Crystal & Symmetry & Method & Result \\
\hline
PdFeO4 & I4_1md & r2SCAN meta-GGA & mean combined spin moment of each Fe atom and the polarization it induces 3.98 μ_B \\
MgAg3Rb3Br8 & R-3m & r2SCAN with spin–orbit coupling & spin splitting of the valence band 0.00 meV; α (VB spin splitting) 0.00 eV Å; conduction-band spin splitting Δ_c 0.00 meV; linear spin-splitting coefficient of the conduction band 0.00 eV Å \\
CrLiS2 & P-3m1 & r2SCAN with spin–orbit coupling & magnetocrystalline anisotropy energy per unit volume 0.076 MJ/m³; anisotropy energy E_ani 0.030 meV per magnetic atom \\
UKI6 & C2/m & r2SCAN+rVV10 & magnetic moment 0.00 μB per atom \\
AuMo5Ta6 & Immm & r2SCAN meta-GGA & real part of the dielectric function at 633 nm -0.74; ε″(633 nm) 31 \\
Cs5IBr4 & I4/mmm & r2SCAN+rVV10 shifted to the HSE06 gap & direct absorption edge (α = 1 μm⁻¹) 5.31 eV; calculated excess of the optical onset over the energy gap 0.34 eV; direct absorption edge (α = 10 μm⁻¹) 5.79 eV; 589 nm absorption coefficient due to k-conserving transitions 0.00 per μm; η_max of an ideal 0.5 μm thick solar cell (direct transitions only) 0.0 % \\
Pt3FeV12 & Pmmm & r2SCAN meta-GGA & magnetic moment 0.00 μB per atom \\
AlGa6Zr & Cmmm & r2SCAN meta-GGA & EFG tensor eigenvalue V_zz for Zr 2.64 ×10²¹ V/m²; Zr quadrupolar asymmetry parameter η_Q 0.07; absolute value of eQV_zz/h at the zirconium nucleus 11.2 MHz; highest NQR transition frequency for Zr 3.37 MHz; EFG tensor eigenvalue V_zz for Al -2.40 ×10²¹ V/m²; Al quadrupolar asymmetry parameter η_Q 0.19 \\
FeNa3Se3 & P2_1/c & r2SCAN meta-GGA & Fe–Se nearest-neighbor distance 2.37 Å; Na–Se nearest-neighbor distance 2.88 Å \\
IrCo2Hf3 & Cmmm & r2SCAN meta-GGA & wavelength of the dip in R(λ) 580 nm; reflectivity at the dip 42 % \\
K3Ta3O12B2 & P-62m & r2SCAN shifted to the HSE06 gap & direct absorption edge (α = 1 μm⁻¹) 5.01 eV; calculated excess of the optical onset over the energy gap 0.78 eV; direct absorption edge (α = 10 μm⁻¹) 5.41 eV; 589 nm absorption coefficient due to k-conserving transitions 0.00 per μm; η_max of an ideal 0.5 μm thick solar cell (direct transitions only) 0.0 % \\
B2 CoHf & - & r2SCAN meta-GGA & average Bader charge of Hf 1.38 e; average Bader charge of Co -1.38 e \\
CuCoTi & Cmcm & r2SCAN meta-GGA & σ_abs/V for a small spherical nanoparticle in water at λ = 400–700 nm 12 μm²/μm³; σ_abs/V for a small spherical nanoparticle in water at λ = 700–1350 nm 4.5 μm²/μm³ \\
AlPb2NaF8 & P-1 & HSE06 hybrid DFT & calculated bandgap 6.05 eV \\
In2SrTe2Se2 & Cccm & r2SCAN+rVV10 & modulus of elasticity in shear 9.7 GPa; E 26.1 GPa; Poisson ratio 0.34; density 5.31 g/cm^3; bulk modulus of elasticity 27.2 GPa; universal anisotropy factor A_U 8.9 \\
ZnCuZr4 & P4/mmm & r2SCAN meta-GGA & Zr–Cu nearest-neighbor distance 2.86 Å; Zr–Zn nearest-neighbor distance 2.91 Å \\
Zn5Ga3 & Cmmm & r2SCAN meta-GGA & plasma frequency 11.27 eV; RMS Fermi velocity 16.3 ×10⁵ m/s; electrical resistivity times electron MFP 6.48 ×10⁻¹⁶ Ω m²; minimum unscreened plasma frequency 10.88 eV; ħω_p (max) 11.60 eV; figure of merit ρλ along the optimal transport axis 6.09 ×10⁻¹⁶ Ω m² \\
K2SrNb6Cl18 & R-3 & r2SCAN meta-GGA & calculated minimum direct energy gap 1.19 eV \\
C9H13F6N2O2PRu & P1 & r2SCAN+rVV10 & average Bader volume per N atom 11.9 Å^3; average Bader volume per H atom 5.1 Å^3; average Bader volume per Ru atom 14.3 Å^3; average Bader volume per C atom 9.1 Å^3; average Bader volume per P atom 2.1 Å^3; average Bader volume per O atom 16.4 Å^3 \\
PaLiCl5 & C2/c & r2SCAN+rVV10 & average Bader charge of Li 0.91 e; average Bader charge of Pa 2.51 e; average Bader charge of Cl -0.68 e \\
CsIn4I5 & C2/m & r2SCAN+rVV10 & average Bader charge of Cs 0.80 e; average Bader charge of In 0.63 e; average Bader charge of I -0.66 e \\
perovskite cadmium titanate & Pnma & r2SCAN meta-GGA & c-axis hole effective mass 2.4 m_0; effective mass of holes in the a direction 3.9 m_0; m_h* (∥ b) 4.8 m_0 \\
GaAuMg2La & I4mm & r2SCAN meta-GGA & elastic constant C11 84.3 GPa; elastic constant C12 55.6 GPa; elastic constant C13 53.5 GPa; elastic constant C33 91.2 GPa; elastic constant C44 30.8 GPa; elastic constant C66 30.0 GPa \\
C16H32Co3N6O16S2 & P-1 & r2SCAN+rVV10 & E_hull 156 meV atom⁻¹; atomization energy per atom 4.51 eV per atom; density 2.16 g/cm^3 \\